Calculated properties

compound	case	theory	remark	core-level Hf 4f7/2 binding-energy shift (relative to the substrate's own line) [eV]
chlorinated monoclinic HfO2(-111), with 2.3 terminal Cl and 6.9 bridging Cl per nm²	surface Hf atom (bonded to 6 O and Cl; 2.9 Å below the surface's top heavy atom; one of 3 alike)	PBEsol ΔSCF on r²SCAN+rVV10 geometries	its lab check passed, but had no case like this; less sure for a transition metal in a compound	0.20